With DFT-PBE, we obtain for Co1 Pd2 Ru1 Si8 (R3̄m, rhombohedral) an E_f of -0.3 eV/atom.
With PBE+D3(BJ), we obtain for a neutral missing S atom (v_S) (site 2 of 4) in ordered Ta₀.₇₅Nb₀.₂₅S₂ (Cm, monoclinic) (24-atom supercell, referenced to the pure elements) a defect formation enthalpy ΔH_f of 2.9 eV.
With DFT-PBEsol, we obtain for the (112̄0) surface of Al2 Ga1 N3 (P3̄m1, trigonal) (thickness t = 5.8 Å) a valence band maximum below the vacuum level of 4.7 eV.
Calculations on the (10-10) surface of SnGe (P-3m1) (11.3 Å film, hydrogen-capped) with optB86b-vdW yield a calculated E_g of 0.0 eV.
With DFT (LDA), we obtain for a neutral Si antisite on the Sn site (Si_Sn) (next to 4 Sn) in ordered Si₀.₅Sn₀.₅ (P3m1, trigonal) (24-site supercell) a DOS within ~0.4 eV of E_F of 0.145 states/eV per atom.
With DFT-r2SCAN, we obtain for Ge1 N4 Si2 (P2₁/m, monoclinic) an E_f of -0.9 eV/atom.
Calculations on a Li dopant on a Ge site (Li_Ge) (3-fold site) in a sheet of Br1 Ge2 P1 (12.5% Li doping) with DFT-PBE yield a thickness between the outermost atoms of 8.930 Å, a ⟨d⟩ from the doped site to its 3 NNs of 2.490 Å and a ΔA_atom/A_atom of -5.491 %.
With DFT (LDA), we obtain for Mo2 Re1 S5 Se1 (Cm, monoclinic) a volume of 17 Å³ per atom.